Simulation summary

Al1 Mg1 O4 Sc1 (space group R3m, rhombohedral)
functional: DD-r²SCANH
excess of the least direct gap over the band gap by DD-r2SCANH: 0.00 eV

Hf1 La1 O6 Sb1 (space group P312, trigonal)
functional: DD-r²SCANH with spin-orbit coupling
excess of the least direct gap over the band gap by DD-r2SCANH: 0.02 eV

Ca3PbSe4 (space group Pmmm)
functional: DD-r²SCANH with spin-orbit coupling
excess of the least direct gap over the band gap by DD-r2SCANH: 0.00 eV

orthorhombic perovskite barium titanate
functional: DD-r²SCANH with spin-orbit coupling
excess of the least direct gap over the band gap by DD-r2SCANH: 0.41 eV

Cd2SnSiAs4 (space group I-4)
functional: DD-r²SCANH with spin-orbit coupling
excess of the least direct gap over the band gap by DD-r2SCANH: 0.00 eV

Cd2Si2AsP3 (space group C2)
functional: DD-r²SCANH with spin-orbit coupling
excess of the least direct gap over the band gap by DD-r2SCANH: 0.00 eV

orthorhombic LuAP
functional: DD-r²SCANH with spin-orbit coupling
excess of the least direct gap over the band gap by DD-r2SCANH: 0.00 eV

Cu2 S4 Ta1 Tl1 (space group Ama2, orthorhombic)
functional: DD-r²SCANH with spin-orbit coupling
excess of the least direct gap over the band gap by DD-r2SCANH: 0.02 eV

lead-tin yellow type I (Pb2SnO4) (space group P42/mbc, tetragonal)
functional: DD-r²SCANH with spin-orbit coupling
excess of the least direct gap over the band gap by DD-r2SCANH: 0.06 eV

As1 Ba1 H1 Zn1 (space group P4/nmm, tetragonal)
functional: DD-r²SCANH with spin-orbit coupling
excess of the least direct gap over the band gap by DD-r2SCANH: 0.01 eV

Ge2 P4 Sr3 (space group P21/c, monoclinic)
functional: DD-r²SCANH with spin-orbit coupling
excess of the least direct gap over the band gap by DD-r2SCANH: 0.07 eV

FeSi2 (space group Cmce)
functional: DD-r²SCANH
excess of the least direct gap over the band gap by DD-r2SCANH: 0.07 eV

ilmenite-type ZnSnO3 (space group R-3)
functional: DD-r²SCANH with spin-orbit coupling
excess of the least direct gap over the band gap by DD-r2SCANH: 0.07 eV

As4 Si3 (space group P-43m, cubic)
functional: DD-r²SCANH with spin-orbit coupling
excess of the least direct gap over the band gap by DD-r2SCANH: 0.03 eV

melilite-type Nd2Be2SiO7
functional: DD-r²SCANH
remark: 4f levels left out
excess of the least direct gap over the band gap by DD-r2SCANH: 0.00 eV

O5 Sb1 Ta1 (space group C2/c, monoclinic)
functional: DD-r²SCANH with spin-orbit coupling
excess of the least direct gap over the band gap by DD-r2SCANH: 0.36 eV

Cl2 H1 La1 (space group P63/mmc, hexagonal)
functional: DD-r²SCANH with spin-orbit coupling
excess of the least direct gap over the band gap by DD-r2SCANH: 0.00 eV

Ga2 Se5 (space group C2/m, monoclinic)
functional: DD-r²SCANH with spin-orbit coupling
excess of the least direct gap over the band gap by DD-r2SCANH: 0.33 eV

o-zirconium(IV) nitride
functional: DD-r²SCANH with spin-orbit coupling
excess of the least direct gap over the band gap by DD-r2SCANH: 0.03 eV

Cd3BeS4 (space group I-42m)
functional: DD-r²SCANH with spin-orbit coupling
excess of the least direct gap over the band gap by DD-r2SCANH: 0.00 eV

CuPt-ordered Ga2AsP (space group R3m, rhombohedral)
functional: DD-r²SCANH with spin-orbit coupling
excess of the least direct gap over the band gap by DD-r2SCANH: 0.00 eV

wurtzite-stannite Cu2CdSiSe4
functional: DD-r²SCANH with spin-orbit coupling
excess of the least direct gap over the band gap by DD-r2SCANH: 0.00 eV

CuSc5S8 (space group F-43m)
functional: DD-r²SCANH with spin-orbit coupling
excess of the least direct gap over the band gap by DD-r2SCANH: 0.00 eV

CaCuInTe3 (space group Cm)
functional: DD-r²SCANH with spin-orbit coupling
excess of the least direct gap over the band gap by DD-r2SCANH: 0.00 eV